Compound	Symmetry	measured	Functional	Result
Ca₄RhO₆	R-3c	-	PBEsol+U	electronic permittivity 7.66; ionic permittivity 11.9; refractive index 2.77; birefringence 0.316; reflectance below the gap 0.220; electronic polarisability 22.4 Å³ per formula unit
half-Heusler TaPtGa	-	-	r2SCAN meta-GGA	electronic permittivity 18.4; ionic permittivity 5.41; refractive index 4.29; birefringence 0.000; reflectance below the gap 0.387; electronic polarisability 11.1 Å³ per formula unit
BaCu2O2	I41/amd	-	HSE06 hybrid DFT	electronic permittivity 4.73; refractive index 2.18; birefringence 0.019; reflectance below the gap 0.137; electronic polarisability 10.9 Å³ per formula unit
Ba₂MgAs₂	Cmc2₁	-	r²SCAN and r²SCAN+rVV10	electronic permittivity 8.02; ionic permittivity 7.37; refractive index 2.83; birefringence 0.101; reflectance below the gap 0.229; electronic polarisability 27.0 Å³ per formula unit
N₂TeS₂	C2/m	-	HSE06 hybrid DFT	electronic permittivity 8.55; refractive index 2.92; birefringence 1.666; reflectance below the gap 0.241; electronic polarisability 20.1 Å³ per formula unit
Cs₃ReO₅	Cmcm	-	HSE06 hybrid DFT	electronic permittivity 3.02; refractive index 1.74; birefringence 0.109; reflectance below the gap 0.073; electronic polarisability 18.8 Å³ per formula unit
Sr₃AgBiO₆	R-3c	-	r2SCAN meta-GGA	electronic permittivity 4.10; ionic permittivity 11.2; refractive index 2.02; birefringence 0.094; reflectance below the gap 0.115; electronic polarisability 20.7 Å³ per formula unit
MoTe₄Br	P-1	-	HSE06 hybrid DFT	electronic permittivity 9.74; refractive index 3.12; birefringence 0.663; reflectance below the gap 0.265; electronic polarisability 32.6 Å³ per formula unit
MgCd3S4	P-43m	-	r²SCAN and r²SCAN+rVV10	electronic permittivity 4.95; ionic permittivity 3.14; refractive index 2.22; birefringence 0.000; reflectance below the gap 0.144; electronic polarisability 26.4 Å³ per formula unit
Li3FeF6	Pna21	-	r²SCAN+U and HSE06	electronic permittivity 2.16; ionic permittivity 6.34; refractive index 1.47; birefringence 0.034; reflectance below the gap 0.036; electronic polarisability 6.70 Å³ per formula unit
Zn3P2S8	P-4n2	-	HSE06 hybrid DFT	electronic permittivity 4.94; refractive index 2.22; birefringence 0.029; reflectance below the gap 0.144; electronic polarisability 37.8 Å³ per formula unit
K3LuSi2O7	P63/mmc	-	HSE06 hybrid DFT	electronic permittivity 2.56; refractive index 1.60; birefringence 0.010; reflectance below the gap 0.053; electronic polarisability 16.2 Å³ per formula unit
gallium(III) fluoride	Cmcm	GaF3 (R-3c): refractive index 1.457 (at 589 nm, only one index listed)	HSE06 hybrid DFT	electronic permittivity 1.97; refractive index 1.40; birefringence 0.009; reflectance below the gap 0.028; electronic polarisability 3.15 Å³ per formula unit
CdSnF6	R-3	-	r2SCAN meta-GGA	electronic permittivity 2.21; ionic permittivity 3.41; refractive index 1.49; birefringence 0.018; reflectance below the gap 0.038; electronic polarisability 8.22 Å³ per formula unit
bismuth disulfide	C2/m	-	r²SCAN and r²SCAN+rVV10	electronic permittivity 12.0; ionic permittivity 40.9; refractive index 3.46; birefringence 0.604; reflectance below the gap 0.304; electronic polarisability 13.5 Å³ per formula unit
SrNb₄O₁₁	P6₃22	-	r2SCAN meta-GGA	electronic permittivity 5.55; ionic permittivity 167; refractive index 2.36; birefringence 0.072; reflectance below the gap 0.163; electronic polarisability 30.3 Å³ per formula unit